DFT (r2SCAN) run on P3Sr in No. 12, at 300 K finished: frequency below which phonons contribute 50% of κL in 100 nm grains = 60 cm^-1, frequency below which phonons contribute 90% of κL in 100 nm grains = 128 cm^-1
DFT (r2SCAN) run on Ga2SeS2 in Imm2, at 600 K finished: frequency below which phonons contribute 50% of κL in 100 nm grains = 63 cm^-1, frequency below which phonons contribute 90% of κL in 100 nm grains = 118 cm^-1
r2SCAN+U+rVV10 run on F4V in No. 14, at 300 K finished: frequency below which phonons contribute 50% of κL in 100 nm grains = 92 cm^-1, frequency below which phonons contribute 90% of κL in 100 nm grains = 431 cm^-1
DFT (r2SCAN) run on Ag2ZrTeO6 in R-3, at 600 K finished: frequency below which phonons contribute 50% of κL in 100 nm grains = 120 cm^-1, frequency below which phonons contribute 90% of κL in 100 nm grains = 270 cm^-1
DFT (r2SCAN) run on La3AlVS7 in P63, at 600 K finished: frequency below which phonons contribute 50% of κL in 100 nm grains = 46 cm^-1, frequency below which phonons contribute 90% of κL in 100 nm grains = 138 cm^-1
r2SCAN+U run on murdochite-type MnNi6O8 in No. 225, at 300 K finished: frequency below which phonons contribute 50% of κL in 100 nm grains = 105 cm^-1, frequency below which phonons contribute 90% of κL in 100 nm grains = 260 cm^-1
r2SCAN+rVV10 run on super-Cmcm InSb, at 300 K finished: frequency below which phonons contribute 50% of κL in 100 nm grains = 51 cm^-1, frequency below which phonons contribute 90% of κL in 100 nm grains = 95 cm^-1
r2SCAN+U run on NiO10P2V2 in No. 14, at 300 K finished: frequency below which phonons contribute 50% of κL in 100 nm grains = 85 cm^-1, frequency below which phonons contribute 90% of κL in 100 nm grains = 287 cm^-1
DFT (r2SCAN) run on Ag2O7P2 in No. 15, at 600 K finished: frequency below which phonons contribute 50% of κL in 100 nm grains = 52 cm^-1, frequency below which phonons contribute 90% of κL in 100 nm grains = 268 cm^-1
DFT (r2SCAN) run on CaFS2Sc in No. 129, at 600 K finished: frequency below which phonons contribute 50% of κL in 100 nm grains = 109 cm^-1, frequency below which phonons contribute 90% of κL in 100 nm grains = 245 cm^-1
r2SCAN+rVV10 run on Cu3NbSe2Te2 in No. 35, at 600 K finished: frequency below which phonons contribute 50% of κL in 100 nm grains = 42 cm^-1, frequency below which phonons contribute 90% of κL in 100 nm grains = 75 cm^-1
DFT (r2SCAN) run on Sr3Al2MoO9 in P-3m1, at 300 K finished: frequency below which phonons contribute 50% of κL in 100 nm grains = 148 cm^-1, frequency below which phonons contribute 90% of κL in 100 nm grains = 375 cm^-1
DFT (r2SCAN) run on Bi2INdO4 in No. 123, at 300 K finished: frequency below which phonons contribute 50% of κL in 100 nm grains = 70 cm^-1, frequency below which phonons contribute 90% of κL in 100 nm grains = 288 cm^-1
DFT (r2SCAN) run on Hf7O16Zr in No. 2, at 300 K finished: frequency below which phonons contribute 50% of κL in 100 nm grains = 81 cm^-1, frequency below which phonons contribute 90% of κL in 100 nm grains = 363 cm^-1
r2SCAN+U run on B4CoO7 in No. 63, at 300 K finished: frequency below which phonons contribute 50% of κL in 100 nm grains = 144 cm^-1, frequency below which phonons contribute 90% of κL in 100 nm grains = 494 cm^-1
r2SCAN+rVV10 run on SeSr2Te in No. 166, at 300 K finished: frequency below which phonons contribute 50% of κL in 100 nm grains = 73 cm^-1, frequency below which phonons contribute 90% of κL in 100 nm grains = 118 cm^-1
DFT (r2SCAN) run on AgInMg2S4 in No. 121, at 300 K finished: frequency below which phonons contribute 50% of κL in 100 nm grains = 80 cm^-1, frequency below which phonons contribute 90% of κL in 100 nm grains = 151 cm^-1
r2SCAN+U run on CoCrO6Sb in No. 102, at 300 K finished: frequency below which phonons contribute 50% of κL in 100 nm grains = 130 cm^-1, frequency below which phonons contribute 90% of κL in 100 nm grains = 297 cm^-1
DFT (r2SCAN) run on B5LaO9 in No. 14, at 600 K finished: frequency below which phonons contribute 50% of κL in 100 nm grains = 78 cm^-1, frequency below which phonons contribute 90% of κL in 100 nm grains = 608 cm^-1
r2SCAN+rVV10 run on La2Se3 in P21/m, at 300 K finished: frequency below which phonons contribute 50% of κL in 100 nm grains = 58 cm^-1, frequency below which phonons contribute 90% of κL in 100 nm grains = 140 cm^-1
DFT (r2SCAN) run on Li5NbO5 in No. 15, at 300 K finished: frequency below which phonons contribute 50% of κL in 100 nm grains = 88 cm^-1, frequency below which phonons contribute 90% of κL in 100 nm grains = 270 cm^-1
DFT (r2SCAN) run on SZr2 in No. 58, at 600 K finished: frequency below which phonons contribute 50% of κL in 100 nm grains = 80 cm^-1, frequency below which phonons contribute 90% of κL in 100 nm grains = 143 cm^-1
DFT (r2SCAN) run on YMoN3 in Cmcm, at 600 K finished: frequency below which phonons contribute 50% of κL in 100 nm grains = 112 cm^-1, frequency below which phonons contribute 90% of κL in 100 nm grains = 515 cm^-1
r2SCAN+U run on β-FeNaO2, at 300 K finished: frequency below which phonons contribute 50% of κL in 100 nm grains = 84 cm^-1, frequency below which phonons contribute 90% of κL in 100 nm grains = 197 cm^-1
DFT (r2SCAN) run on ScAl(BO3)2 in R-3, at 300 K finished: frequency below which phonons contribute 50% of κL in 100 nm grains = 164 cm^-1, frequency below which phonons contribute 90% of κL in 100 nm grains = 350 cm^-1
DFT (r2SCAN) run on La3O16V4Y in No. 21, at 300 K finished: frequency below which phonons contribute 50% of κL in 100 nm grains = 65 cm^-1, frequency below which phonons contribute 90% of κL in 100 nm grains = 174 cm^-1
DFT (r2SCAN) run on TiFeAl2 in F-43m, at 300 K finished: frequency below which phonons contribute 50% of κL in 100 nm grains = 130 cm^-1, frequency below which phonons contribute 90% of κL in 100 nm grains = 196 cm^-1
DFT (r2SCAN) run on N3PTi in No. 38, at 300 K finished: frequency below which phonons contribute 50% of κL in 100 nm grains = 175 cm^-1, frequency below which phonons contribute 90% of κL in 100 nm grains = 434 cm^-1
r2SCAN+rVV10 run on RbS2Sm in No. 166, at 300 K finished: frequency below which phonons contribute 50% of κL in 100 nm grains = 63 cm^-1, frequency below which phonons contribute 90% of κL in 100 nm grains = 120 cm^-1
DFT (r2SCAN) run on NaSrP3O9 in P-1, at 300 K finished: frequency below which phonons contribute 50% of κL in 100 nm grains = 61 cm^-1, frequency below which phonons contribute 90% of κL in 100 nm grains = 535 cm^-1
DFT (r2SCAN) run on Ba3MgRu2O9 in P-3m1, at 600 K finished: frequency below which phonons contribute 50% of κL in 100 nm grains = 77 cm^-1, frequency below which phonons contribute 90% of κL in 100 nm grains = 239 cm^-1
r2SCAN+rVV10 run on ClN3Pa2 in No. 12, at 300 K finished: frequency below which phonons contribute 50% of κL in 100 nm grains = 66 cm^-1, frequency below which phonons contribute 90% of κL in 100 nm grains = 379 cm^-1